Calculated properties

According to HSE06, Al on Si's site next to N on O's site in alpha-quartz SiO2 (P3221) (charge 0, spin 1, about C1 symmetry, nucleus: O with 1 Si at 1.59 Å and 1 Al at 1.70 Å, 2.71 Å from the atom with the most spin) has a ¹⁷O principal hyperfine coupling constant (smallest in magnitude) of -2.45 MHz, an intermediate-magnitude principal value of the ¹⁷O hyperfine tensor of -3.17 MHz, a principal component of A(¹⁷O) with the largest absolute value of -15.9 MHz and a core-polarisation term of the isotropic ¹⁷O HFCC of 3.62 MHz.